First-principles data

* second transition state in the aqueous cleavage of the Si-O bond of Si(CH2SiH3)(OH)2-OSiH3 (a cluster model of a low-k film or a silane's monolayer) by HF with H3O⁺, 3 further explicit waters, etchant at 1 mol/L, its parts already together, associative path; at this point: H transfer: ωB97M-V/SMD//B3LYP-D4 WBI(Si–O_leaving) 0.71, IAO-derived charge of the silicon center 1.83 e, intrinsic atomic orbital (IAO) charge of the departing oxygen -1.01 e
* the aqueous cleavage of the Si-O bond of SiF3-OSiH3 (a cluster model of SiO2) by OH⁻, 3 further explicit waters, etchant at 1 mol/L, associative path: LC-ωPBE-D3(BJ)/SMD//B3LYP-D4 (remark: this method missed its lab check) ΔG_RC relative to isolated reactants (T = 25 °C) 35.8 kJ mol⁻¹, ΔG of the first intermediate (adduct) vs. separated reactants at 25 °C -72.6 kJ mol⁻¹, Gibbs free energy of TS2 (Si–O bond formation) relative to the separated reactants at 25 °C -45.1 kJ mol⁻¹, Gibbs free energy of the second intermediate (adduct) relative to the separated reactants at 25 °C -47.0 kJ mol⁻¹, Gibbs free energy of TS3 (2 H transfers) relative to the separated reactants at 25 °C -10.1 kJ mol⁻¹, Gibbs free energy of the third intermediate (adduct) relative to the separated reactants at 25 °C -27.2 kJ mol⁻¹
* Si(100)-(2×1):H,OH with one of each on every dimer and all OH along the same edge of the row, Si atom (in C3H9Si; bonded to 3 C, and to O of the surface) of the adsorbed product of the step O-H* + SiMe3(NMe2) → O-SiMe3* + HNMe2, coverage 0.85 per nm²: HSE06 ΔSCF on r2SCAN+rVV10 geometries (remark: its lab check passed, but had no case like this; the product may have lower forms) binding energy E_b of the silicon 2p3/2 level with respect to the vacuum level of the surface without adsorbates (calibrated to one measured line) 105.38 eV, silicon 2p3/2 core-electron binding energy shift (ΔCEBE) from the same level in the substrate 1.70 eV
* a-SiO2 with a surface OH coverage of 4.1 per nm², reaction [C2H3O2]* + HfCpCl3 → Cl* + [C2H3O2]Hf(C5H5)Cl2 (HfCpCl3 = trichloro(cyclopentadienyl)hafnium) at a full inhibitor layer of acetic acid (bound by AcOH + OH* → C2H3O2* + H2O; 3.4 per nm²), less one molecule per cell,, 1.45 nm² cell, gas at 10 Pa: transition-state theory on optB88-vdW//r2SCAN+rVV10 (remark: not checked against measurements; an unconfirmed saddle; one patch of a glass that a learned potential made; the slab has a lower form; with estimated vibrations) log10 of the net rate per site in s⁻¹ at 150 °C, for this reaction in the absence of competing ones -1.2, log10 of the net rate per site in s⁻¹ at 250 °C, for this reaction in the absence of competing ones -1.2, log10 of the net rate per site in s⁻¹ at 350 °C, for this reaction in the absence of competing ones -1.1
* a-GaZnO (Ga:Zn = 1:5), Zn atom (bonded to 4 O at 1.88 to 2.07 Å), defect-free, quenched sample 2: r2SCAN with semicore states (remark: such values missed their lab check; a learned potential made the glass) nuclear quadrupole coupling constant C_Q of ⁶⁷Zn -16.4 MHz
* S substituting for Al at the metastable form of the coincidence interface of NiAl(110) with N-terminated wurtzite AlN(000-1), one solute atom per 0.93 nm², matched at 8:11 surface cells, rotated by 12.4°, AlN strained by 3.7% and -2.7%: DFT-PBEsol (remark: not checked against measurements; an idealized interface, with no sites tried inside the AlN; the clean interface may be only metastable) segregation energy at the most stable site, relative to a substitutional site in bulk NiAl (negative = favorable segregation) -1.56 eV
* B3 aluminum phosphide, arsenic substitutional on aluminum, neutral, 1e20 defects/cm³: HSE06 (partly with r2SCAN force constants) + T-matrix and Boltzmann transport (remark: the same calculation in r2SCAN missed its lab check; from a small supercell, whose images affect the defect strongly) lattice thermal conductivity at 300 K with a boundary scattering length of 20 nm 10.0 W/(m·K), lattice thermal conductivity at 300 K with a boundary scattering length of 100 nm 17.8 W/(m·K), lattice thermal conductivity at 300 K with a boundary scattering length of 1000 nm 25.5 W/(m·K)
* SiCl2(OH)-Cl + H3O⁺(aq) (acid hydrolysis, Si–Cl cleavage), 3 further explicit waters, etchant at 1 mol/L, associative path: ωB97M-V/SMD//B3LYP-D4 (remark: this method missed its lab check; probably too high, as the hydronium must stay beside the bond) ΔE‡_elec(gas) contribution to ΔG‡ (25 °C) 50.6 kJ mol⁻¹, continuum solvation term of the activation Gibbs energy ΔG‡ at 25 °C -50.2 kJ mol⁻¹, zero-point energy contribution to the Gibbs free energy of activation at 25 °C 12.9 kJ mol⁻¹, thermal enthalpy contribution to ΔG‡ at 25 °C -4.6 kJ mol⁻¹, −TΔS‡ at 25 °C 62.6 kJ mol⁻¹
* reaction [Ru(NO3)(H2O)5]²⁺ ⇌ [Ru(NO3)(OH)(H2O)4]⁺ + H⁺ in aqueous solution, ligand, in any protonation state: nitrate: PBE0-D3(BJ)/SMD//B3LYP-D4 with 12 explicit outer waters (remark: the same calculation in ωB97M-V/SMD missed its lab check; the method's mean absolute error on like measurements is 2.2 log units) acid dissociation exponent at 25 °C 2.1
* amorphous InGaZnO4 of low density (4.75 g/cm³), In atom (bonded to 5 O at 2.09 to 2.16 Å), defect-free, quenched sample 6: HSE06 on r2SCAN geometries (remark: such values missed their lab check, which had only other elements; a learned potential made the glass) indium-115 quadrupolar coupling C_Q 215 MHz
* freestanding (100)-oriented rutile TiO2 (P42/mnm) film 6 cation layers thick, 2×2 cell, with 1 NH3 taken up on each face per 54 Å² cell: r2SCAN+rVV10 (remark: not checked against measurements) bond length averaged over cation layer 1 as counted from each of the two surfaces 1.902 Å, bond length averaged over cation layer 2 as counted from each of the two surfaces 1.940 Å, bond length averaged over cation layer 3 as counted from each of the two surfaces 1.949 Å
* As substituting for one Ir atom at a depth of 2.3 Å in Al/Ir-terminated IrAl(110): rev-vdW-DF2 As height above the topmost atoms of the clean surface -1.77 Å, As displacement from the ideal lattice site 0.58 Å, r(As–nearest Ir) 2.57 Å, r(As–nearest Al) 2.68 Å, As Bader charge -0.43 e, largest atomic displacement in the host lattice 0.47 Å
* Co(CH2CHCH2)(CO)* fragmentation step giving Co(CH2CHCH2)* + CO* on a CoAl(110) slab with an Al/Co mixed termination: rev-vdW-DF2 (remark: the program warned about an electronic state) Co-C bond length in the transition state (breaking bond) 2.59 Å, ν_imag of the transition state (magnitude, slab frozen) 40 1/cm, net Bader charge of the adsorbate at the transition state -1.40 e, ΔE_ZPE‡ for the forward reaction -0.05 eV
* polar orthorhombic (Pca21) Hf0.5Zr0.5O2 with Sc on 18.8% of the cation sites and compensating vacancies on 4.69% of the O sites, stress-free, one quasi-random Hf13Zr13Sc6O61 cell: DFT-PBEsol (remark: the polar phase is strongly distorted; a more distorted form of the stress-free polar phase is lower; linear only in small fields) one third of the trace of the static dielectric tensor at fixed strain 30.8, static dielectric constant for E ∥ a (long axis), clamped cell 24.5, ε_22(0), electronic plus ionic, at fixed strain 27.9, static relative permittivity ε_r along the polar c-axis at constant strain 40.1
* Mo(NtBu)2(NMe2)2 adsorbed on β-Si3N4(0001) with 6.0 NH2 and 6.0 NH per nm², coverage 0.67 per nm², intact: rev-vdW-DF2//r2SCAN+rVV10 (remark: not checked against measurements) adsorption energy, defined as E(adsorbate/surface) − E(surface) − E(free adsorbate) -0.68 eV
* gaseous CuCp(NMe3), name: (cyclopentadienyl)(trimethylamine)copper: PBE0-D3(BJ)//ωB97X-D3(BJ) (remark: not checked against measurements) ionization energy (adiabatic) 6.51 eV
* BAs (boron arsenide) [F-43m, no. 216], hexagonal stacking inclusion, four layers thick, on (111), both faces together: PBEsol on r2SCAN geometries change in electron potential energy across the fault in the direction of the cation face -0.128 eV
* conversion of aqueous [Zn(H2O)6]²⁺ to [Zn(CH2N5)(H2O)5]⁺ by uptake of CH2N5⁻ and loss of H2O, ligand, in any protonation state: 5-aminotetrazolate: r2SCAN-D4/SMD//B3LYP-D4 with no outer waters (remark: the same calculation in ωB97M-V/SMD missed its lab check; the method's mean absolute error on like measurements is 8.8 log units) decadic logarithm of the complexation constant at 25 °C 5.1
* Mg–Cs pair (neutral atoms, isolated), lowest electronic state found, relative to the separate atoms: scalar-relativistic Hartree-Fock (remark: not checked against measurements) interatomic potential energy U(r) at r = 1.8 Å 11.91 eV, interatomic potential energy U(r) at r = 2 Å 7.300 eV, interatomic potential energy U(r) at r = 2.2 Å 4.803 eV, interatomic potential energy U(r) at r = 2.4 Å 3.277 eV, interatomic potential energy U(r) at r = 2.6 Å 2.296 eV, interatomic potential energy U(r) at r = 2.8 Å 1.643 eV
* adsorbate-free Rh (111) facet, O atom (bonded to C) of intact adsorbed CO, coverage 1.01 per nm²: r2SCAN+rVV10 O-C bond distance 1.18 Å, vertical distance above the highest heavy atom of the adsorbate-free surface 2.6 Å
* Co(NO)(PF3)⁻ + CO⁺ ion-pair channel of gas-phase Co(CO)(NO)(PF3) under electron impact: r2SCAN-D4//ωB97X-D3(BJ) (remark: not checked against measurements) thermodynamic energy threshold E_thr at 0 K 14.29 eV
* an isolated pair of neutral Te and W atoms, lowest electronic state found, relative to the separate atoms: scalar-relativistic ωB97M-V (remark: not checked against measurements; lacks spin-orbit coupling, which matters here) interatomic potential energy U(r) at r = 1.8 Å 7.391 eV, interatomic potential energy U(r) at r = 2 Å 0.480 eV, interatomic potential energy U(r) at r = 2.2 Å -2.110 eV, interatomic potential energy U(r) at r = 2.4 Å -2.865 eV
* substitutional F at a site 4.6 Å below the Nb(110) surface, F relaxes off the site: rev-vdW-DF2 (remark: this method missed its lab check on pure metals) incorporation energy of F in place of Nb (F supplied by gaseous HF minus ½ H2, displaced atom going to crystalline Nb) 1.80 eV
* In3AlAs4 [P-43m], C on Al's site, an ordered alloy: r2SCAN+rVV10 number of singly occupied orbitals in the +1 charge state 0.0, number of singly occupied orbitals in the 0 charge state 1, on-site magnetic moment of C in the 0 charge state, integrated over the PAW sphere 0.12 μ_B
* TiN(111), with a full layer of O in the places of the next N, and H on one O in three, reaction O-H* + RuCpEt(CO)2 → O-RuEt(CO)2* + CpH (RuCpEt(CO)2 = dicarbonyl(cyclopentadienyl)(ethyl)ruthenium), 0.93 nm² cell, gas at 10 Pa: transition-state theory on optB88-vdW//r2SCAN+rVV10 (remark: r2SCAN+rVV10 missed its lab check on sticking probabilities; from a constrained structure, not a true saddle; with estimated vibrations) log10 of the net rate per site in s⁻¹ at 150 °C, for this reaction in the absence of competing ones -8.9, log10 of the net rate per site in s⁻¹ at 250 °C, for this reaction in the absence of competing ones -7.7, log10 of the net rate per site in s⁻¹ at 350 °C, for this reaction in the absence of competing ones -6.9, log10 of the net rate per site in s⁻¹ at 450 °C, for this reaction in the absence of competing ones -6.2
* amorphous In-Ga-Zn-O (In:Ga:Zn = 1:1:2), O atom (bonded to 2 In and 1 Zn; 3.82 Å from the defect) at interstitial H (charge +1; as a hydroxyl; nearest metals Zn at 2.3 Å, In at 2.5 Å, Zn at 2.6 Å, In at 2.7 Å and Zn at 3.2 Å): LAK on r2SCAN geometries (remark: such values missed their lab check; a learned potential made the glass) ¹⁷O quadrupole coupling C_Q (eQV_zz/h) 5.43 MHz
* Co(0001) (clean surface), ordered monolayer of the carboxylic acid C13H26O2 (R-COOH → RCOO* + ½ H2, R = dodecyl): BEEF-vdW on rev-vdW-DF2 geometries (remark: not checked against measurements; a small difference, which magnifies errors) grafting energy per additional molecule between grafting densities of 3.81 and 4.76 nm⁻² (negative = favourable) -1.2 eV, grafting energy per additional molecule between grafting densities of 4.76 and 5.44 nm⁻² (negative = favourable) 0.0 eV
* first transition state in the aqueous cleavage of the Si-N bond of Si(NH2)3-NH2 (a cluster model of silicon nitride) by F⁻, 3 further explicit waters, etchant at 1 mol/L, associative path; at this point: Si-F forms: B3LYP-D4/C-PCM r(Si–N_leaving) 1.761 Å, imaginary frequency magnitude 164 1/cm, d(Si–F) of the forming bond 2.358 Å, angle θ between the incipient bond and the bond to the leaving group (LG) 79 degrees
* gas-phase ion-pair formation e⁻ + SiBr(OMe) → Si(OMe)⁺ + Br⁻ + e⁻: PBE0-D3(BJ)//ωB97X-D3(BJ) (remark: not checked against measurements) thermodynamic energy threshold E_thr at 0 K 7.03 eV
* Al [Fm-3m], cleavage through a sheet of Os on Al sites in the (111) plane, 3.63 Os per nm² or 1 per 4 primitive cells of the plane, neutral cell, cut between atomic planes 2.30 Å apart: DFT-r2SCAN unrelaxed E_sep (opening δ = 2.2 Å) 2.126 J m⁻², energy per unit area to pull the two halves far apart without relaxation 2.369 J m⁻²
* Cu [Fm-3m], in biaxial tension in (111), equal strains in the plane, free along its normal: RPBE (remark: past the first instability in r2SCAN) average in-plane true stress at 12% biaxial strain 12.4 GPa, average in-plane true stress at 14% biaxial strain 12.6 GPa, average in-plane true stress at 16% biaxial strain 12.4 GPa, average in-plane true stress at 18% biaxial strain 12.0 GPa
* CoSi2 (cobalt disilicide) [Fm-3m, no. 225], W dissolved, rich limits set by the pure elements or spontaneous vacancies, ignoring other compounds: PBEsol on r2SCAN geometries (remark: the same calculation in r2SCAN missed its lab check; this route is in doubt) equilibrium activation energy Q for diffusion via Co vacancies in the Co-rich limit, measured from its lowest-energy site 6.98 eV, equilibrium activation energy for diffusion by the Co vacancy mechanism, relative to its most stable site (Si-rich limit) 3.08 eV